Formula & Space group & Theory & Remark & ΔH_mix relative to FeSbS (P21/c) and FeAsS (P21/c) [meV atom⁻¹] \\
\hline
monoclinic Fe2SbAsS2 & P2_1 & r2SCAN & doubtful: it includes the strain energy of another functional's geometry & 27.25 \\